BaCuGe [P-6m2] | r2SCAN | mean Bader effective charge Q_B of Ba 1.24 e | mean Bader effective charge Q_B of Cu -0.37 e | mean Bader effective charge Q_B of Ge -0.87 e
CaMnNb₂N₄ [Cmcm] | r2SCAN | C44 92.4 GPa | C55 108 GPa | C66 150 GPa
La3InAl2 [P-3m1] | r2SCAN | volume 28.9 A^3/atom
Hf₃NbFe₂ [P4/mmm] | r2SCAN | Fermi-level DOS projected onto Hf 5d orbitals (per eV per Hf atom) 0.43 | Fermi-level DOS projected onto Nb 4d orbitals (per eV per Nb atom) 0.86 | Fermi-level DOS projected onto Fe 3d orbitals (per eV per Fe atom) 0.40
Zr₂Au₆Al [C2/m] | r2SCAN | mean Bader effective charge Q_B of Zr 1.83 e | mean Bader effective charge Q_B of Au -0.87 e | mean Bader effective charge Q_B of Al 1.57 e
ScHf2Ir3 [P4/mmm] | r2SCAN | hyperbolic bandwidth 0.00 eV | mean imaginary part of the interband dielectric function from 800 to 2500 nm 26
Ti₆VSn [Amm2] | r2SCAN | saturation magnetization 0.098 T | Fermi-level spin polarization 34 %
AgZnPO₄ [P2₁/c] | r2SCAN | bulk elastic modulus 69 GPa
Na₂CeMgTe₄ [P2/m] | r2SCAN+rVV10 shifted to the HSE06 gap | long-wavelength limit of the optical refractive index n_∞ 2.84 | ε_inf 8.06 | n(589 nm) 2.91 | long-wavelength Δn 0.330 | 589 nm birefringence 0.071 | E_onset (direct absorption, α = 1/μm) 1.44 eV
PbCuTe₂O₇ [Pbcm] | HSE06 | calculated bandgap energy 3.49 eV
Ca₂FeCrO₅ [Pnma] | r2SCAN+U | net spin moment 0.00 μB/atom
Eu₃In₂P₄ [Pnnm] | r2SCAN+rVV10 | optical absorption per unit volume of a small spherical particle in water between 400 and 700 nm 5.7 μm²/μm³ | optical absorption per unit volume of a small spherical particle in water between 700 and 1350 nm 5.2 μm²/μm³
Rb₃Tl₂US₆ [C2/m] | r2SCAN+rVV10 | saturation magnetization 0.031 T | Fermi-level spin polarization -12 %
La₂Co₅Zn₅ [Pmmm] | r2SCAN | Fermi-level DOS projected onto La 5d orbitals (per eV per La atom) 0.58 | Fermi-level DOS projected onto La 4f orbitals (per eV per La atom) 0.10 | Fermi-level DOS projected onto Co 3d orbitals (per eV per Co atom) 0.72 | Fermi-level DOS projected onto Zn 3d orbitals (per eV per Zn atom) 0.012
Zr₃Ti₂Ir₃ [P6₃/mcm] | r2SCAN | formation energy -0.87 eV atom⁻¹
CuAu [Pmma] | r2SCAN | optical dielectric constant (real part, 633 nm) -10 | ε″(633 nm) 8.7
SrMg₃Pt₂ [C2/m] | r2SCAN | V_zz at the Sr nucleus 3.46 ×10²¹ V/m² | asymmetry parameter of the electric field gradient at Sr 0.57 | magnitude of the Sr quadrupole coupling constant 25.5 MHz | highest NQR transition frequency for Sr 4.13 MHz
CoNi [R-3m] | r2SCAN | plasma frequency ω_p 6.96 eV | square root of the mean-square Fermi velocity 4.67 ×10⁵ m/s | product of electrical resistivity ρ and carrier mean free path λ 6.22 ×10⁻¹⁶ Ω m² | minimum plasma frequency 6.30 eV | maximum Drude plasma frequency 7.27 eV | resistivity–mean free path product along the best axis 5.48 ×10⁻¹⁶ Ω m²
V4SiTe4S4 [F-43m] | r2SCAN | bulk elastic modulus 42 GPa
Li₂NpO₃ [Cmmm] | r2SCAN | electron DOS effective mass 14 m0 | electron effective density of states (Nc) at 300 K 1.4e+21 per cm³ | energy separation to the next conduction band of the same spin 0.14 eV | hole eff. mass 11 m0 | hole DOS effective mass 13 m0 | effective density of states in the valence band at 300 K 1.1e+21 per cm³
Ti₃Te [Pm-3m] | r2SCAN | Fermi-level DOS projected onto Ti 3d orbitals (per eV per Ti atom) 1.02 | Fermi-level DOS projected onto Te 5s orbitals (per eV per Te atom) 0.007 | Fermi-level DOS projected onto Te 5p orbitals (per eV per Te atom) 0.042
Hg2SIBr [C2/m] | r2SCAN+rVV10 | electron DOS effective mass 0.26 m0 | electron effective density of states (Nc) at 300 K 3.3e+18 per cm³ | energy separation to the next conduction band 0.52 eV | hole eff. mass 1.5 m0 | hole DOS effective mass 3.3 m0 | effective density of states in the valence band at 300 K 1.5e+20 per cm³
CuHgCr₄S₈ [F-43m] | r2SCAN | CIELAB lightness L* 63 | color coordinate a* 4 | b* value -4 | CIE 1976 a,b chroma 6
CsMn₂InBr₆ [C2/c] | r2SCAN+U+rVV10 | antiferromagnetic-to-paramagnetic transition temperature 8.9 K | T_ord (mean field) 52 K | θ_CW -55 K | spin wave (SW) bandwidth W_SW 5.4 meV | highest magnon speed 3.1 km/s